First-principles data

Compound; Symmetry; Theory; Remark; E_form [eV atom⁻¹]
Ta₅MoC₆; C2/m; DFT (LDA); doubtful: it includes the strain energy of another functional's geometry; -0.56
YNi₂B₂C; I4/mmm; DFT-PBEsol; -; -0.56
TiSiC₂; P3m1; DFT-PBEsol; -; -0.13
MgGeNP; P3m1; DFT-PBEsol; -; -0.42
NaFeTlO₃; Fddd; PBE+U; -; -1.39
YInAlN₃; P2₁; optB86b-vdW; doubtful: it includes the strain energy of another functional's geometry; -1.09
CuBi₂O₆; P4₂/mnm; SevenNet-l3i5 (machine-learned potential); -; -0.70
SnTiO₄; F4̄3m; MACE-MPA-0 (machine-learned potential); -; -2.31